First-principles data

formula, space group, case, method, remark, result
tetragonal rutile O2Sn, -, "O monovacancy paired with a substitutional F impurity at the O site, charge state +1", DFT (r2SCAN), such values missed their lab check, "initial-state E_B(defective) − E_B(pristine) for O 1s, averaged over 3 atoms 2.6 Å from the defect center 0.41 eV; initial-state E_B(defective) − E_B(pristine) for O 1s, averaged over 4 atoms 3.9 Å from the defect center 0.33 eV; initial-state E_B(defective) − E_B(pristine) for O 1s, averaged over 4 atoms 4.0 Å from the defect center 0.62 eV; initial-state O 1s core-level binding energy shift relative to the pristine crystal for an atom 5.6 Å from the defect center 0.50 eV"
monoclinic ZrO2, P21/c, "Cd on Zr's site, charge 0", DFT (r2SCAN), such values missed their lab check, "oxygen 1s initial-state chemical shift in binding energy, referenced to the perfect lattice and averaged over the 2 atoms in the lower-valued of 2 distinct sets lying 2.2 Å from the centre of the defect -0.34 eV; O 1s BE(defective) − BE(pristine), initial state only, single atom, higher-valued of 2 kinds of site at 2.2 Å from the defect centre -0.09 eV; initial-state ΔE_B(O 1s), defective minus perfect crystal, for a single atom 2.3 Å from the defect centre (lower signed value of 2 site types there) -0.23 eV; O 1s BE(defective) − BE(pristine), initial state only, single atom, higher-valued of 2 kinds of site at 2.3 Å from the defect centre -0.10 eV; initial-state O 1s core-level binding energy shift relative to the pristine crystal for an atom 2.4 Å from the defect center -0.47 eV; initial-state O 1s core-level binding energy shift relative to the pristine crystal for an atom 3.1 Å from the defect center 2.64 eV"
tetragonal O3SrTi, -, "interstitial H paired with a Sr monovacancy, charge state -1", DFT (r2SCAN), such values missed their lab check, "initial-state O 1s core-level binding energy shift relative to the pristine crystal for an atom 1.7 Å from the defect center 1.02 eV; initial-state E_B(defective) − E_B(pristine) for O 1s, averaged over 4 atoms 2.7 Å from the defect center 0.04 eV; initial-state O 1s core-level binding energy shift relative to the pristine crystal for an atom 2.8 Å from the defect center 0.12 eV; initial-state O 1s core-level binding energy shift relative to the pristine crystal for an atom 2.9 Å from the defect center 0.07 eV; initial-state E_B(defective) − E_B(pristine) for O 1s, averaged over 4 atoms 3.2 Å from the defect center 0.05 eV; initial-state O 1s core-level binding energy shift relative to the pristine crystal for an atom 3.6 Å from the defect center 0.07 eV"
InGaZnO4, P2/m, "Sn on Ga's site next to a vacancy of Zn, Ga and Zn ordered in rows, charge -1", DFT (r2SCAN), such values missed their lab check, "initial-state O 1s core-level binding energy shift relative to the pristine crystal for an atom 1.4 Å from the defect center -0.43 eV; initial-state O 1s core-level binding energy shift relative to the pristine crystal for an atom 1.6 Å from the defect center -0.39 eV; initial-state O 1s core-level binding energy shift relative to the pristine crystal for an atom 2.7 Å from the defect center -1.13 eV; initial-state O 1s core-level binding energy shift relative to the pristine crystal for an atom 2.8 Å from the defect center -0.12 eV; initial-state ΔE_B(O 1s), defective minus perfect crystal, for a single atom 2.9 Å from the defect centre (lower signed value of 2 site types there) -1.20 eV; O 1s BE(defective) − BE(pristine), initial state only, single atom, higher-valued of 2 kinds of site at 2.9 Å from the defect centre 0.02 eV"
monoclinic HfO2, P21/c, "interstitial Ag, charge +3", DFT (r2SCAN), such values missed their lab check, "initial-state E_B(defective) − E_B(pristine) for O 1s, averaged over 4 atoms 2.0 Å from the defect center 2.08 eV; initial-state E_B(defective) − E_B(pristine) for O 1s, averaged over 2 atoms 2.7 Å from the defect center 0.66 eV; initial-state E_B(defective) − E_B(pristine) for O 1s, averaged over 2 atoms 3.1 Å from the defect center 0.67 eV; initial-state O 1s core-level binding energy shift relative to the pristine crystal for an atom 3.4 Å from the defect center 0.60 eV; initial-state E_B(defective) − E_B(pristine) for O 1s, averaged over 2 atoms 4.2 Å from the defect center 0.83 eV"
wurtzite OZn, #186, "O monovacancy paired with a substitutional N impurity at the O site, charge state +1", DFT (r2SCAN), such values missed their lab check, "initial-state E_B(defective) − E_B(pristine) for O 1s, averaged over 2 atoms 3.6 Å from the defect center 0.67 eV; initial-state O 1s core-level binding energy shift relative to the pristine crystal for an atom 4.0 Å from the defect center 0.11 eV; initial-state E_B(defective) − E_B(pristine) for O 1s, averaged over 2 atoms 4.3 Å from the defect center 0.67 eV; initial-state E_B(defective) − E_B(pristine) for O 1s, averaged over 2 atoms 4.6 Å from the defect center 0.62 eV"
α-quartz SiO2, P3221, "interstitial N, charge -1", DFT (r2SCAN), such values missed their lab check, "initial-state O 1s core-level binding energy shift relative to the pristine crystal for an atom 3.0 Å from the defect center -1.50 eV; initial-state ΔE_B(O 1s), defective minus perfect crystal, for a single atom 3.2 Å from the defect centre (lower signed value of 2 site types there) -0.91 eV; O 1s BE(defective) − BE(pristine), initial state only, single atom, higher-valued of 2 kinds of site at 3.2 Å from the defect centre -0.81 eV; initial-state E_B(defective) − E_B(pristine) for O 1s, averaged over 2 atoms 3.3 Å from the defect center -0.66 eV; initial-state O 1s core-level binding energy shift relative to the pristine crystal for an atom 4.1 Å from the defect center -2.07 eV"
monoclinic Ga2O3, -, "Ga interstitial paired with a substitutional N impurity at the O site, q = +2, sites: Ga (4 O at 1.84–1.87 Å) and O (3 Ga at 1.84–1.94 Å)", DFT (r2SCAN), such values missed their lab check, "initial-state E_B(defective) − E_B(pristine) for O 1s, averaged over 2 atoms 4.6 Å from the defect center 0.92 eV"
alpha-Al2O3, -, "O monovacancy paired with a substitutional Zn impurity at the Al site, charge state -1", DFT (r2SCAN), such values missed their lab check, "initial-state ΔE_B(O 1s), defective minus perfect crystal, for a single atom 3.0 Å from the defect centre (lower signed value of 2 site types there) -0.25 eV; O 1s BE(defective) − BE(pristine), initial state only, single atom, higher-valued of 2 kinds of site at 3.0 Å from the defect centre -0.08 eV; initial-state O 1s core-level binding energy shift relative to the pristine crystal for an atom 3.1 Å from the defect center -0.14 eV; initial-state ΔE_B(O 1s), defective minus perfect crystal, for a single atom 3.3 Å from the defect centre (lower signed value of 2 site types there) -1.46 eV; O 1s BE(defective) − BE(pristine), initial state only, single atom, higher-valued of 2 kinds of site at 3.3 Å from the defect centre -0.21 eV"
anatase O2Ti, -, "Ti monovacancy paired with an O monovacancy, charge state -2", DFT (r2SCAN), such values missed their lab check; HSE06 may give another structure, "initial-state O 1s core-level binding energy shift relative to the pristine crystal for an atom 2.0 Å from the defect center -0.44 eV; initial-state E_B(defective) − E_B(pristine) for O 1s, averaged over 2 atoms 2.2 Å from the defect center -0.49 eV; initial-state O 1s core-level binding energy shift relative to the pristine crystal for an atom 2.7 Å from the defect center -0.73 eV; initial-state O 1s core-level binding energy shift relative to the pristine crystal for an atom 2.9 Å from the defect center -0.45 eV; initial-state O 1s core-level binding energy shift relative to the pristine crystal for an atom 3.1 Å from the defect center 0.14 eV; initial-state O 1s core-level binding energy shift relative to the pristine crystal for an atom 3.3 Å from the defect center -0.03 eV"
N2OSi2, #36, "substitutional Bi impurity at the Si site, charge state +1", DFT (r2SCAN), such values missed their lab check, "initial-state O 1s core-level binding energy shift relative to the pristine crystal for an atom 2.0 Å from the defect center 1.57 eV; nitrogen 1s initial-state chemical shift in binding energy, referenced to the perfect lattice and averaged over the 2 atoms in the lower-valued of 2 distinct sets lying 2.0 Å from the centre of the defect 1.50 eV; N 1s BE(defective) − BE(pristine), initial state only, single atom, higher-valued of 2 kinds of site at 2.0 Å from the defect centre 1.62 eV; initial-state E_B(defective) − E_B(pristine) for N 1s, averaged over 2 atoms 3.2 Å from the defect center 0.90 eV; initial-state O 1s core-level binding energy shift relative to the pristine crystal for an atom 3.3 Å from the defect center 0.81 eV; initial-state N 1s core-level binding energy shift relative to the pristine crystal for an atom 3.6 Å from the defect center 0.76 eV"
bixbyite In2O3, -, "substitutional Br impurity at the O site, charge state +3", DFT (r2SCAN), such values missed their lab check, "O 1s BE(defective) − BE(pristine), initial state only, single atom, higher-valued of 2 kinds of site at 3.3 Å from the defect centre 1.40 eV; initial-state O 1s core-level binding energy shift relative to the pristine crystal for an atom 3.9 Å from the defect center 1.44 eV"
HfSiO4, I41/amd, "interstitial H next to interstitial H, charge 0", DFT (r2SCAN), such values missed their lab check, initial-state O 1s core-level binding energy shift relative to the pristine crystal for an atom 3.1 Å from the defect center 0.01 eV
rutile GeO2, -, "Ge monovacancy paired with a substitutional F impurity at the O site, charge state -3", DFT (r2SCAN), such values missed their lab check, "O 1s BE(defective) − BE(pristine), initial state only, 2-atom mean for the higher-valued of 2 kinds of site at 2.9 Å from the defect centre -0.71 eV; initial-state O 1s core-level binding energy shift relative to the pristine crystal for an atom 3.0 Å from the defect center -2.84 eV; initial-state Ge 2p core-level binding energy shift relative to the pristine crystal for an atom 3.2 Å from the defect center -1.13 eV; initial-state ΔE_B(O 1s), defective minus perfect crystal, for a single atom 3.5 Å from the defect centre (lower signed value of 2 site types there) -0.73 eV; O 1s BE(defective) − BE(pristine), initial state only, 2-atom mean for the higher-valued of 2 kinds of site at 3.5 Å from the defect centre -0.58 eV; initial-state Ge 2p core-level binding energy shift relative to the pristine crystal for an atom 3.5 Å from the defect center -1.63 eV"
cubic O3Y2, -, "O interstitial paired with a substitutional Si impurity at the Y site, -1 charge state, on the yttrium site with 6 oxygen neighbors between 2.25 and 2.33 Å", DFT (r2SCAN), such values missed their lab check, "initial-state O 1s core-level binding energy shift relative to the pristine crystal for an atom 1.4 Å from the defect center -0.09 eV; initial-state O 1s core-level binding energy shift relative to the pristine crystal for an atom 1.6 Å from the defect center 0.52 eV; initial-state O 1s core-level binding energy shift relative to the pristine crystal for an atom 1.7 Å from the defect center 0.62 eV; initial-state O 1s core-level binding energy shift relative to the pristine crystal for an atom 1.8 Å from the defect center 0.70 eV; initial-state O 1s core-level binding energy shift relative to the pristine crystal for an atom 3.4 Å from the defect center -0.86 eV; initial-state ΔE_B(O 1s), defective minus perfect crystal, for a single atom 3.5 Å from the defect centre (lower signed value of 2 site types there) -0.82 eV"
HfO4Zr, #7, "interstitial N, defect with net charge +3 in the polar orthorhombic polymorph, (001) planes occupied alternately by hafnium and zirconium", DFT (r2SCAN), such values missed their lab check, "initial-state ΔBE(O 1s) w.r.t. perfect crystal (one atom at r = 1.4 Å from defect center, 3rd highest value of 3 site types at this r) 3.10 eV; O 1s BE(defective) − BE(pristine), initial state only, single atom, 2nd highest value of 3 kinds of site at 1.4 Å from the defect centre 3.16 eV; initial-state O 1s core-level binding-energy shift relative to the perfect crystal (single atom 1.4 Å from the defect center, highest value among 3 inequivalent sites at that distance) 3.41 eV; initial-state ΔE_B(O 1s), defective minus perfect crystal, for a single atom 2.5 Å from the defect centre (lower signed value of 2 site types there) 0.29 eV; O 1s BE(defective) − BE(pristine), initial state only, single atom, higher-valued of 2 kinds of site at 2.5 Å from the defect centre 0.53 eV; initial-state O 1s core-level binding energy shift relative to the pristine crystal for an atom 2.9 Å from the defect center 0.43 eV"
hexagonal La2O3, -, "substitutional Sb impurity at the La site, +2 charge state, on the oxygen site with 4 lanthanum neighbors between 2.37 and 2.45 Å", DFT (r2SCAN), such values missed their lab check, "initial-state O 1s core-level binding energy shift relative to the pristine crystal for an atom 1.6 Å from the defect center -0.12 eV; initial-state E_B(defective) − E_B(pristine) for O 1s, averaged over 3 atoms 2.1 Å from the defect center 0.72 eV; initial-state E_B(defective) − E_B(pristine) for O 1s, averaged over 3 atoms 3.7 Å from the defect center 0.86 eV; initial-state E_B(defective) − E_B(pristine) for O 1s, averaged over 3 atoms 3.8 Å from the defect center 0.03 eV"